DFT results

| formula | symmetry | method | result | observed |
|---|---|---|---|---|
| HoGaBr6 | C2/m | r2SCAN+rVV10 | density 4.45 g/cc; decomposition energy (negative if stable) 6 meV/atom | - |
| TaMnAl | Cmcm | r2SCAN | density 9.71 g/cc; decomposition energy (negative if stable) -35 meV/atom; crystal binding energy relative to isolated atoms 5.23 eV/atom; N(EF) 0.33 per eV per atom | - |
| Hf3MoN6 | Ia-3 | r2SCAN | density 9.76 g/cc; decomposition energy (negative if stable) 84 meV/atom; crystal binding energy relative to isolated atoms 6.70 eV/atom | - |
| Ca2Cu3Mn3Ti2Tc6O24 | R-3 | r2SCAN+U | density 5.83 g/cc; decomposition energy (negative if stable) 36 meV/atom | - |
| CuAl2-type Zr2Ni | - | r2SCAN | density 7.29 g/cc; crystal binding energy relative to isolated atoms 5.65 eV/atom; N(EF) 0.945 per eV per atom | density = 7.234 g/cm³ (single crystal, 293 K) |
| Mn6Cu3Ga | C2 | r2SCAN | density 7.11 g/cc; decomposition energy (negative if stable) 76 meV/atom; crystal binding energy relative to isolated atoms 3.46 eV/atom; N(EF) 0.53 per eV per atom | - |
| La5Ni2As | P2_12_12_1 | r2SCAN | density 6.73 g/cc; decomposition energy (negative if stable) 45 meV/atom; crystal binding energy relative to isolated atoms 4.55 eV/atom; N(EF) 0.71 per eV per atom | - |
| CaAs2P | P-1 | r2SCAN | density 4.09 g/cc; decomposition energy (negative if stable) 5 meV/atom; crystal binding energy relative to isolated atoms 3.50 eV/atom; N(EF) 0.01 per eV per atom | - |
| ZnCrF4 | P-1 | r2SCAN+U | density 3.80 g/cc; decomposition energy (negative if stable) 72 meV/atom | - |
| MnOF | P-42_1m | r2SCAN+U | density 4.56 g/cc | - |
| Zr4W3Re9 | Pm-3m | r2SCAN | density 16.51 g/cc; crystal binding energy relative to isolated atoms 7.32 eV/atom; N(EF) 0.439 per eV per atom | - |
| Mg6Sc5Ti7S24 | P-3m1 | r2SCAN | density 2.85 g/cc; crystal binding energy relative to isolated atoms 4.97 eV/atom | - |
| calcium zirconium selenide | P6/mmm | r2SCAN | density 3.59 g/cc; decomposition energy (negative if stable) 232 meV/atom; crystal binding energy relative to isolated atoms 4.72 eV/atom; N(EF) 0.02 per eV per atom | - |
| CdSc2S4 | Cmcm | r2SCAN | density 3.86 g/cc; decomposition energy (negative if stable) 96 meV/atom; crystal binding energy relative to isolated atoms 4.72 eV/atom | - |
| Ti2Co3Si | P6_3/mmc | r2SCAN | density 6.90 g/cc; crystal binding energy relative to isolated atoms 5.20 eV/atom; N(EF) 0.893 per eV per atom | - |
| Sr2NbMoO6 | I4/m | r2SCAN | density 5.89 g/cc; decomposition energy (negative if stable) 2 meV/atom; crystal binding energy relative to isolated atoms 6.19 eV/atom | - |